DFT results

1. Cu1 K5 Sb2 in R-3m: r²SCAN with spin–orbit coupling valence-band spin-splitting energy 0.00 meV, coefficient α of the SOC-induced valence-band spin splitting 0.00 eV Å, CB spin splitting 0.00 meV, CB spin-splitting coefficient α 0.00 eV Å
2. AlSbI6 in C2/m: r²SCAN with spin–orbit coupling valence-band spin-splitting energy 0.00 meV, coefficient α of the SOC-induced valence-band spin splitting 0.00 eV Å, CB spin splitting 0.00 meV, CB spin-splitting coefficient α 0.00 eV Å
3. O3 Pt1 Sr1 in Cmcm: r²SCAN with spin–orbit coupling valence-band spin-splitting energy 0.00 meV, coefficient α of the SOC-induced valence-band spin splitting 0.00 eV Å, CB spin splitting 0.00 meV, CB spin-splitting coefficient α 0.00 eV Å
4. K1 Na1 Pd1 Te2 in Cmc21: r²SCAN with spin–orbit coupling valence-band spin-splitting energy 67 meV, coefficient α of the SOC-induced valence-band spin splitting 0.54 eV Å, CB spin splitting 34 meV
5. Ga1 O4 Sc1 Zn1 in R3m: r²SCAN with spin–orbit coupling valence-band spin-splitting energy 0.00 meV, CB spin splitting 0.00 meV
6. O5 Sn1 Sr2 Zn1 in Cmc21: r²SCAN with spin–orbit coupling valence-band spin-splitting energy 0.00 meV, coefficient α of the SOC-induced valence-band spin splitting 0.05 eV Å, CB spin splitting 0.00 meV
7. ordered Ga0.5Al0.5F3 in R-3: r²SCAN with spin–orbit coupling valence-band spin-splitting energy 0.00 meV, coefficient α of the SOC-induced valence-band spin splitting 0.00 eV Å, CB spin splitting 0.00 meV, CB spin-splitting coefficient α 0.00 eV Å
8. Al4 La4 O15 Sr1 Ti1 in Cmmm: r²SCAN with spin–orbit coupling valence-band spin-splitting energy 0.00 meV, coefficient α of the SOC-induced valence-band spin splitting 0.00 eV Å, CB spin splitting 0.00 meV, CB spin-splitting coefficient α 0.00 eV Å
9. Cu6NbVSe8 in P-42m: r²SCAN with spin–orbit coupling valence-band spin-splitting energy 0.00 meV, CB spin splitting 0.00 meV
10. H2 O14 P4 Ra1 Si1 in P-1: r²SCAN with spin–orbit coupling valence-band spin-splitting energy 0.00 meV, coefficient α of the SOC-induced valence-band spin splitting 0.00 eV Å, CB spin splitting 0.00 meV, CB spin-splitting coefficient α 0.00 eV Å
11. C10H16CuIN4S2 in C2/c: r²SCAN with spin–orbit coupling valence-band spin-splitting energy 0.00 meV, coefficient α of the SOC-induced valence-band spin splitting 0.00 eV Å, CB spin splitting 0.00 meV, CB spin-splitting coefficient α 0.00 eV Å
12. K1 N4 Re1 Th1 in P21/m: r²SCAN with spin–orbit coupling valence-band spin-splitting energy 0.00 meV, coefficient α of the SOC-induced valence-band spin splitting 0.00 eV Å, CB spin splitting 0.00 meV, CB spin-splitting coefficient α 0.00 eV Å